Q: What does RPBE give for boundary diffusion of Co along the commensurate (coincidence) Cu(111)/3C-SiC(111) interface, Si termination (domain-matched at 13:9 surface unit cells, 13.9° twist, SiC carrying strains of -1.4% and -1.4%) (remark: the same calculation in r2SCAN missed its lab check; an idealized interface)?
A: The segregation energy from its most stable site in bulk Cu (negative if bound) is -0.40 eV.

Task: estimate the GGA-PBEsol result for Mg diffusing along the Σ11 (113)[1$\bar{1}$0] STGB of fcc Cu (remark: the same calculation in r2SCAN missed its lab check).
Answer: segregation energy from its most stable site in bulk Cu (negative if bound) -0.26 eV